PdSn₆Bi₂ (space group P31m, No. 157), neutral vacant Sn site (2-fold site), pure-element reservoirs, 27-atom supercell by PBEsol -> defect formation energy 0.7 eV
ordered MoVS₂.₅Se₁.₅ (space group Pm, No. 6), neutral vacant vanadium site (next to 1 S and 5 Se), pure-element reservoirs, 24-atom supercell by PET-MAD-S 1.6 (machine-learned potential) (remark: doubtful: it includes the strain energy of another functional's geometry) -> defect formation energy 4.9 eV
Sc₂AsSe (space group P4/mmm, No. 123), neutral As antisite on the Sc site (next to 4 As and 2 Se), pure-element reservoirs, 32-atom supercell by r2SCAN -> defect formation energy 5.1 eV
SrMgS₂O₈ (space group R3̄, No. 148), neutral interstitial O, pure-element reservoirs, 48-atom supercell by r2SCAN -> defect formation energy 2.9 eV
Sn₂Ge₂Si₃ (space group Cm, No. 8), neutral vacant Si site (site 6 of 6), pure-element reservoirs, 42-atom supercell by r2SCAN (remark: doubtful: a label or description may not fit the structure that was computed) -> defect formation energy 1.8 eV
Y₃RuO₆ (space group R3̄, No. 148), neutral Cu in an interstitial position, pure-element reservoirs, 40-atom supercell by MACE-MPA-0 (machine-learned potential) (remark: doubtful: it relaxed to a cell whose proportions differ from the given one's by over 8%) -> defect formation energy 2.5 eV
ordered Hf₀.₅Zr₀.₅S₂ (space group C2/c, No. 15), neutral interstitial S, pure-element reservoirs, 36-atom supercell by optB88-vdW (remark: doubtful: it includes the strain energy of another functional's geometry) -> defect formation energy 1.2 eV
Cd₄Zn₃S₆Se (space group R3m, No. 160), neutral Se antisite on the S site (site 1 of 6), pure-element reservoirs, 42-atom supercell by LDA (remark: doubtful: it includes the strain energy of another functional's geometry) -> defect formation energy 0.4 eV
Au₂Cu (space group P6̄2m, No. 189), neutral vacant Cu site (site 2 of 2), 27-atom supercell, Au-rich conditions by PBEsol -> defect formation energy 0.5 eV
PdAu3Cu2In3 (space group P-62m), neutral Au-on-In antisite, 27-atom cell, from the pure elements by r2SCAN+SOC (remark: doubtful: it includes the strain energy of another functional's geometry) -> defect formation energy 0.1 eV
LaHg₂Tl (space group Fm3̄m, No. 225), neutral La antisite on the Hg site, pure-element reservoirs, 32-atom supercell by LDA (remark: doubtful: it includes the strain energy of another functional's geometry) -> defect formation energy 0.6 eV
CaAsN (space group P2₁/m, No. 11), neutral vacant As site, pure-element reservoirs, 48-atom supercell by r2SCAN -> defect formation energy 3.1 eV
BaGa₂Ge₂ (space group Cmcm, No. 63), neutral interstitial Ge, pure-element reservoirs, 30-atom supercell by r2SCAN -> defect formation energy 2.0 eV
Cd4Hg3Te7 (space group Imm2), neutral Te-on-Hg antisite (site 2 of 3), 28-atom cell, from the pure elements by vdW-DF3-opt1 (remark: doubtful: it includes the strain energy of another functional's geometry) -> defect formation energy 1.4 eV
ordered Ge₀.₅Si₀.₅O₂ (space group P4̄2₁m, No. 113), neutral vacant Ge site, pure-element reservoirs, 24-atom supercell by PBEsol -> defect formation energy 11.0 eV
K₂PbSeTe (space group P2₁/m, No. 11), neutral Te antisite on the Se site, pure-element reservoirs, 40-atom supercell by r2SCAN -> defect formation energy 0.5 eV
ordered Mg₀.₅Cd₀.₂₅Zn₀.₂₅Te (space group Cm, No. 8), neutral Cd antisite on the Zn site, pure-element reservoirs, 32-atom supercell by PBEsol -> defect formation energy 0.0 eV
La12AgAl3 (space group P4/mmm), neutral La vacancy (site 4 of 5), 32-atom cell, from the pure elements by PBEsol (remark: doubtful: the cell's symmetry or starting geometry may have kept it from a lower structure) -> defect formation energy 0.9 eV
Hf₃TaC₂N₂ (space group Cmmm, No. 65), neutral vacant Hf site (next to 2 C and 4 N), pure-element reservoirs, 32-atom supercell by LDA (remark: doubtful: it includes the strain energy of another functional's geometry) -> defect formation energy 4.2 eV
Ga₂Ti₂O₇ (space group P2₁/c, No. 14), neutral Ga antisite on the Ti site, pure-element reservoirs, 44-atom supercell by TM (remark: doubtful: it includes the strain energy of another functional's geometry) -> defect formation energy 5.4 eV
Pt₂NiCu₅ (space group Pbam, No. 55), neutral Cu antisite on the Pt site, pure-element reservoirs, 32-atom supercell by HSE06 (remark: doubtful: it includes the strain energy of another functional's geometry) -> defect formation energy 0.6 eV
Mg₅Y (space group R32, No. 155), neutral vacant Y site, 24-atom supercell, Mg-rich conditions by optB88-vdW (remark: doubtful: it includes the strain energy of another functional's geometry) -> defect formation energy 0.7 eV
Ti3Ta2NbRu6 (space group P4mm), neutral Ru vacancy (next to 2 Nb and 6 Ti), 24-atom cell, from the pure elements by AM05 (remark: doubtful: it includes the strain energy of another functional's geometry) -> defect formation energy 2.0 eV
Ta2NbMoSe8 (space group Imm2), neutral Ta interstitial, 24-atom cell, from the pure elements by TM (remark: doubtful: it includes the strain energy of another functional's geometry) -> defect formation energy -0.8 eV